{"compound": "IrCu", "space_group": "I41/amd, tetragonal", "method": "DFT (PBEsol)", "elastic constant C13 [GPa]": 229.6, "elastic constant C33 [GPa]": 396.2, "elastic constant C44 [GPa]": 136.8, "Poisson's ratio (Hill average)": 0.344, "longitudinal speed of sound in a polycrystal [km/s]": 4.891, "transverse speed of sound in a polycrystal [km/s]": 2.386}
{"compound": "Hf2PtNiSi4", "space_group": "Pm, monoclinic", "method": "PET-OMat-S (machine-learned potential)", "bulk modulus [GPa]": 152}
{"compound": "Fe9Co2Pt", "space_group": "P4/mmm", "method": "SevenNet-0 (machine-learned potential)", "remark": "doubtful: it relaxed to a cell whose proportions differ from the given one's by over 8%", "bulk modulus [GPa]": 239}
{"compound": "AuInO2", "space_group": "P63/mmc, hexagonal", "method": "r2SCAN meta-GGA", "density [g/cm³]": 9.630, "mean distance to the nearest neighbour [Å]": 2.085, "lattice constant a [Å]": 3.325, "lattice constant c [Å]": 12.38, "mean distance from the In site to its 6 nearest neighbours [Å]": 2.185}